## Nb3NiSi3 (space group Immm)
r²SCAN results
formation energy per atom: -0.7 eV atom⁻¹

## ordered ZnPSe$_{0.5}$S$_{2.5}$ (space group #2)
HSE06+D3 results
formation energy per atom: -0.5 eV atom⁻¹

## WO(PO4) (space group P4/n)
r²SCAN results
formation energy per atom: -2.3 eV atom⁻¹

## strontium chromium nitride Sr$_{3}$CrN$_{4}$ (space group #61)
r²SCAN results
formation energy per atom: -1.1 eV atom⁻¹

## lead hafnium fluoride PbHfF$_{8}$ (space group #12)
r2SCAN+rVV10 results
formation energy per atom: -3.0 eV atom⁻¹

## Ca5Pd2Ge (space group Fmmm)
r²SCAN results
formation energy per atom: -0.6 eV atom⁻¹

## Ti$_{2}$SnC MAX phase (space group #194)
r²SCAN results
formation energy per atom: -0.8 eV atom⁻¹

## Ba$_{3}$Al$_{8}$ intermetallic (space group #139)
PBE results
formation energy per atom: -0.3 eV atom⁻¹